Q: What does PBEsol on r²SCAN geometries give for one additional Mg atom in a low-density amorphous SiO$_{2}$ network (E$_{F}$ = (E$_{VBM}$ + E$_{CBM}$)/2) (remark: not checked against measurements; the glass is a bond-switching model)?
A: The most stable charge state is 2 e.

Task: estimate the HSE06 on r²SCAN geometries result for iron interstitial at the 90° Shockley partial in Si (silicon) (Fd$\bar{3}$m) (Burgers vector 1/6⟨112⟩, line along ⟨110⟩, glide plane (111), core structure: glide set, with the single-period reconstruction, one defect per 15.4 Å of line) (remark: not checked against measurements).
Answer: most stable charge state (at the core, Fermi level at mid-gap) 1 e, most stable charge state (in the bulk, Fermi level at mid-gap) 1 e, transition level above the bulk valence band (+1/0, at the core) 0.79 eV and transition level above the bulk valence band (+1/0, in the bulk) 0.75 eV

Task: estimate the DD-PBE0 on r²SCAN geometries result for an extra Na atom in amorphous TiO2 (Fermi level at mid-gap) (remark: not checked against measurements; a learned potential made the glass).
Answer: most stable charge state 1 e

Q: What does DD-PBE0 on r²SCAN geometries give for an extra Ca atom in amorphous SiOₓ with x = 1.5 (E$_{F}$ = (E$_{VBM}$ + E$_{CBM}$)/2) (remark: not checked against measurements; the glass is a bond-switching model)?
A: The most stable charge state is 2 e.

Task: estimate the HSE06 on r²SCAN geometries result for interstitially incorporated Li in amorphous Na$_{2}$Si$_{2}$O$_{5}$ (E$_{F}$ = (E$_{VBM}$ + E$_{CBM}$)/2) (remark: not checked against measurements; a learned potential made the glass).
Answer: most stable charge state 1 e

Task: estimate the r2SCAN result for an extra Al atom in amorphous Y2Si2O7 (Fermi level at mid-gap) (remark: not checked against measurements; a learned potential made the glass).
Answer: most stable charge state 3 e

Task: estimate the PBEsol on r²SCAN geometries result for an extra Rb atom in organosilicate glass (SiCOH) with CH2 as a quarter of its bridges (Fermi level at mid-gap) (remark: not checked against measurements; the glass is a bond-switching model).
Answer: most stable charge state 1 e

Q: What does PBEsol on r²SCAN geometries give for interstitially incorporated Al in amorphous Sc$_{2}$O$_{3}$ (E$_{F}$ = (E$_{VBM}$ + E$_{CBM}$)/2) (remark: not checked against measurements; a learned potential made the glass)?
A: The most stable charge state is 3 e.

Q: What does HSE06 on r²SCAN geometries give for Ga_As substitutional defect at a 30° Shockley partial with As core in GaAs (gallium arsenide) (F$\bar{4}$3m) (Burgers vector 1/6⟨112⟩, line along ⟨110⟩, glide plane (111), core structure: glide set, with its core atoms paired along the line, one defect per 16.0 Å of line) (remark: not checked against measurements)?
A: The most stable charge state (at the core, Fermi level at mid-gap) is -1 e, the most stable charge state (in the bulk, Fermi level at mid-gap) is -1 e, the transition level above the bulk valence band (+1/0, in the bulk) is 0.13 eV, the transition level above the bulk valence band (0/-1, in the bulk) is 0.33 eV and the transition level above the bulk valence band (-1/-2, in the bulk) is 0.73 eV.

Task: estimate the HSE06 on r²SCAN geometries result for an extra Al atom in amorphous SiOₓ with x = 1.5 (E$_{F}$ = (E$_{VBM}$ + E$_{CBM}$)/2) (remark: not checked against measurements; the glass is a bond-switching model; no lower charge was tried).
Answer: most stable charge state 0.00 e

Q: What does HSE06 on r²SCAN geometries give for an extra Co atom in borosilicate glass with four B to 15 Si (Fermi level at mid-gap) (remark: not checked against measurements; the glass is a bond-switching model)?
A: The most stable charge state is 1 e.

Q: What does HSE06 on r²SCAN geometries give for interstitially incorporated K in amorphous ZrO$_{2}$ (E$_{F}$ = (E$_{VBM}$ + E$_{CBM}$)/2) (remark: not checked against measurements; a learned potential made the glass)?
A: The most stable charge state is 1 e.